DFT results

With DD-PBE0, we obtain for an O vacancy in amorphous In-Ga-Zn oxide (In:Ga:Zn = 5:1:6) (162-atom sample no. 3, Fermi level at the conduction band minimum, against ½O2) (remark: a learned potential made the glass; not checked against measurements) a formation energy at the most stable site (charge +2) of 2.14 eV and a formation energy at the most stable site (charge 0) of 2.40 eV.

With r2SCAN+SOC + Boltzmann transport, we obtain for PdAl₂ (space group Fm-3m) (remark: the same calculation in r2SCAN missed its lab check) a phonon-limited resistivity at 295 K of 6.38 μΩ cm, a phonon-limited resistivity at 373 K of 8.28 μΩ cm and a phonon-limited resistivity at 673 K of 15.4 μΩ cm.

Calculations on the gas-phase dissociation GaMe3(NH3) → GaMe2(NH3) + CH3 with r2SCAN-D4//ωB97X-D3(BJ) (remark: not checked against measurements) yield a bond dissociation energy at 0 K of 3.07 eV.

With rev-vdW-DF2 on r2SCAN+rVV10 geometries, we obtain for the reaction Si-Si + H2O → Si-OH + H-Si of one molecule with one Si-Si bond in amorphous SiOₓ with x = 1.5 (modelled as Si44O66) (at one 2.33 Å bond picked as typical, with the attacked Si bonded to 3 O and 1 Si, and the leaving Si to 1 O and 3 Si at angles of 104°, 108° and 114° to the bond) (remark: barely checked against measurements; the glass is a bond-switching model; other bonds change too; probably about 0.2 eV too low, to judge by coupled cluster on molecules; the highest of 2 saddles) a transition-state energy (relative to the free gas and the empty glass) of 1.95 eV and an activation barrier (from the molecule's lowest state beside the bond) of 2.28 eV.

With r2SCAN + Boltzmann transport with a constant mean free path, we obtain for hcp Hf (space group P63/mmc) (r2SCAN structure) (remark: this method missed its lab check; the bands' parts of the mean Hall coefficient nearly cancel, so unequal scattering could change even its sign) an ordinary weak-field Hall coefficient at 295 K (negative if electron-like) (field along a) of -2.14 ×10⁻¹⁰ m³/C, an ordinary weak-field Hall coefficient at 295 K (negative if electron-like) (field along c) of 0.052 ×10⁻¹⁰ m³/C and an ordinary weak-field Hall coefficient at 295 K (negative if electron-like) (averaged over directions) of -1.41 ×10⁻¹⁰ m³/C.

With HSE06, we obtain for V_O–N complex near the a-HfO₂/a-InGaZn₄O₇ interface (1.0 Å into the amorphous HfO2 from interface 1) (remark: one site in one model) a net spin moment (charge state +2) of 1 μB, a length of the N atom's shortest bond, to O (charge state +2) of 1.347 Å, an intrinsic atomic orbital (IAO) charge of the N atom (charge state +2) of -0.51 e and a largest Hirshfeld spin of one atom, on N (charge state +2) of 0.60 μB.

Calculations on the short-circuited WN(0001)/Pca2_1-ZrO₂(001)/WN(0001) heterostructure with each electrode terminated by its N plane (8 cation planes thick, NiAs-type WN strained to fit the film, abrupt single-domain model, polarization counted from cubic fluorite, planes counted from the interface that the polarization points away from) with r2SCAN+rVV10 (remark: not checked against measurements; the electrode is strained by up to 6.8%; an electrode reconstructed) yield a density of states at the Fermi level in cation plane 7 of 0.0012 per eV per cation and a density of states at the Fermi level in cation plane 8 of 0.025 per eV per cation.

With ωB97M-V//ωB97X-D3(BJ), we obtain for the gas-phase dissociative ionization e⁻ + MoCl5(NHMe) → MoCl4(NHMe)⁺ + Cl + 2 e⁻ (remark: not checked against measurements) a thermochemical threshold energy at 0 K of 9.92 eV.

Calculations on CH2NH2 adsorbed on W(110) with rev-vdW-DF2 (remark: this method missed its lab check) yield a formation energy (against CH4(g), NH3(g) and H2(g)) of -0.24 eV.

With DD-PBE0, we obtain for N on O's site in amorphous In-Zn oxide (In:Zn = 1:2) (at an O site originally bonded to Zn at 1.92 Å, Zn at 1.99 Å, Zn at 2.08 Å, In at 2.10 Å) (remark: a learned potential made the glass; not checked against measurements, and a related check on crystals missed; one site in one model) a transition level below conduction band (+1/-1) of 0.69 eV and a transition level above valence band (+1/-1) of 2.04 eV.

Calculations on a freestanding 1.21 nm (110) film of NiAl (space group Pm-3m) (6 atomic layers, with 8.6 F atoms/nm² adsorbed in an ordered layer on the top face, 300 K, current along [1-10]) with RPBE on rescaled r2SCAN geometries (remark: not checked against measurements) yield a ballistic conductance per width of 14.0 G₀/nm, a ballistic conductance per cross-sectional area of 0.879 ×10¹⁵ S/m², a ratio to the bulk's ballistic conductance per area of 0.881, a ratio to the bulk's conductivity (at the same constant relaxation time) of 0.687 and a ratio to the clean film's ballistic conductance (along the same crystal direction) of 1.01.

With HSE06, we obtain for an O vacancy near the interface of Al2O3 on Si(001) (6.7 Å into the amorphous Al2O3 from interface 1, the upper (001) face of Si against Al2O3, at a site bonded to 3 Al) (remark: one site in one model) a net spin moment (charge state +2) of 0.00 μB and a shortest distance across the vacancy, Al-Al (charge state +2) of 4.09 Å.